Simulation summary

[transition-state theory on optB88-vdW//r2SCAN+rVV10] Cu(111) (clean surface), reaction RuO4 → RuO3* + O* at a full inhibitor layer of isopropanol (bound by iPrOH → C3H7O* + ½ H2; 3.4 per nm²), less one molecule per cell,, 1.48 nm² cell, gas at 10 Pa (remark: not checked against measurements; the product can fall back, so it assumes a further step that takes 1 s; with estimated vibrations): log10 of the net rate per site in s⁻¹ at 150 °C, ignoring competing reactions = -3.6, log10 of the net rate per site in s⁻¹ at 250 °C, ignoring competing reactions = -2.8, log10 of the net rate per site in s⁻¹ at 350 °C, ignoring competing reactions = -2.2
[transition-state theory on rev-vdW-DF2//r2SCAN+rVV10] W(110) (clean surface), reaction [C4H9S]* + SiH2(NEt2)2 → NEt2* + [C4H9S]SiH2(NEt2) (SiH2(NEt2)2 = bis(diethylamino)silane) at a full inhibitor layer of butanethiol (bound by BuSH → C4H9S* + ½ H2; 6.1 per nm²), less one molecule per cell,, 1.48 nm² cell, gas at 10 Pa (remark: not checked against measurements; from a constrained structure, not a true saddle; the final products' energy is unknown; the reference layer relaxed to a lower form; with estimated vibrations): log10 of the net rate per site in s⁻¹ at 150 °C, ignoring competing reactions = -52.0, log10 of the net rate per site in s⁻¹ at 250 °C, ignoring competing reactions = -42.7, log10 of the net rate per site in s⁻¹ at 350 °C, ignoring competing reactions = -36.4
[transition-state theory on ωB97M-V//r2SCAN+rVV10] amorphous HfO₂ with 6.7 OH/nm², reaction O-[C2H6ClSi]* + HfCl4 → O-HfCl3* + [C2H6ClSi]Cl at a full inhibitor layer of dichlorodimethylsilane (bound by SiMe2Cl2 + H* → SiC2H6Cl* + HCl; 3.3 per nm²), less one molecule per cell,, 1.19 nm² cell, gas at 10 Pa (remark: not checked against measurements; an unconfirmed saddle; one patch of a glass that a learned potential made; other bonds change too; with estimated vibrations): log10 of the net rate per site in s⁻¹ at 150 °C, ignoring competing reactions = -10.8, log10 of the net rate per site in s⁻¹ at 250 °C, ignoring competing reactions = -6.9, log10 of the net rate per site in s⁻¹ at 350 °C, ignoring competing reactions = -5.8
[transition-state theory on r2SCAN+rVV10] TiN(111) covered by a complete O layer continuing the N sublattice, with H on one third of the O atoms, reaction O-[C6H11]* + Hf(NMe2)4 → O-Hf(NMe2)3* + [C6H11]NMe2 (Hf(NMe2)4 = tetrakis(dimethylamido)hafnium) at a full inhibitor layer of 3-hexyne (bound by hexyne + H* → C6H11*; 3.1 per nm²), 1.62 nm² cell, gas at 10 Pa (remark: not checked against measurements; from a constrained structure, not a true saddle; other bonds change too; the final products' energy is unknown; with estimated vibrations): log10 of the net rate per site in s⁻¹ at 150 °C, ignoring competing reactions = -70.7, log10 of the net rate per site in s⁻¹ at 250 °C, ignoring competing reactions = -58.3, log10 of the net rate per site in s⁻¹ at 350 °C, ignoring competing reactions = -49.7
[transition-state theory on r2SCAN+rVV10] amorphous SiO₂ with 4.1 OH/nm², reaction O-H* + CoCp(CO)2 → O-Co(CO)2* + CpH (CoCp(CO)2 = dicarbonyl(cyclopentadienyl)cobalt) at a full inhibitor layer of bis(dimethylamino)dimethylsilane (bound by SiMe2(NMe2)2 + H* → SiC4H12N* + C2H7N; 2.1 per nm²), less one molecule per cell,, 1.45 nm² cell, gas at 10 Pa (remark: not checked against measurements; one patch of a glass that a learned potential made; the reference layer relaxed to a lower form; the slab has a lower form; with estimated vibrations): log10 of the net rate per site in s⁻¹ at 150 °C, ignoring competing reactions = -18.0, log10 of the net rate per site in s⁻¹ at 250 °C, ignoring competing reactions = -14.7, log10 of the net rate per site in s⁻¹ at 350 °C, ignoring competing reactions = -12.3
[transition-state theory on rev-vdW-DF2//r2SCAN+rVV10] Ru(0001) (clean surface), reaction [C4H9S]* + AlH3(NMe3) → H* + [C4H9S]AlH2(NMe3)* (AlH3(NMe3) = trihydrido(trimethylamine)aluminium) at a full inhibitor layer of butanethiol (bound by BuSH → C4H9S* + ½ H2; 5.7 per nm²), less one molecule per cell,, 1.57 nm² cell, gas at 10 Pa (remark: not checked against measurements; a higher saddle may lie on the way; an upper limit; other bonds change too; with estimated vibrations): log10 of the net rate per site in s⁻¹ at 150 °C, ignoring competing reactions = 4.4, log10 of the net rate per site in s⁻¹ at 250 °C, ignoring competing reactions = 4.4, log10 of the net rate per site in s⁻¹ at 350 °C, ignoring competing reactions = 3.9